DFT results

With PBEsol on HSE06 geometries, we obtain for In on Hf's site next to Nb on Hf's site in monoclinic HfO2 (P21/c) (charge -1, spin 1/2, about C1 symmetry, nucleus: Hf with 7 O at 2.05 to 2.25 Å, 3.4 Å from the atom with the most spin) (remark: hardly checked against measurements for such a metal; the isotropic part lacks core polarization) an isotropic component of the ¹⁷⁷Hf hyperfine tensor of 4.41 MHz and an axial part (A∥ − A_iso)/2 of the ¹⁷⁷Hf hyperfine tensor of 0.68 MHz.